DFT results

| formula | system | method | remark | ΔE_vac relative to the adsorbate-free surface [eV] |
|---|---|---|---|---|
| SiO2(101) (α-cristobalite, single SiOH: 4.9 nm⁻²) | reacted Zr(OiPr)4 (turned into C12H29O4Zr (with H from the slab, on O)), coverage 0.61 per nm² | r2SCAN on r2SCAN+rVV10 geometries | other products may be lower | -0.21 |
| bare monoclinic HfO2(001) | intact adsorbed Si(OEt)4, coverage 0.95 per nm² | r2SCAN on r2SCAN+rVV10 geometries | the surface is metastable, as it has a lower form; partly dissociated, with a bond stretched by over 18%; at best metastable, as a reacted form is lower | -1.14 |
| pristine α-Al2O3(0001) | intact adsorbed Ta(NMe2)5, coverage 0.73 per nm² | r2SCAN on r2SCAN+rVV10 geometries | partly dissociated, with a bond stretched by over 18%; at best metastable, as a reacted form is lower | -1.19 |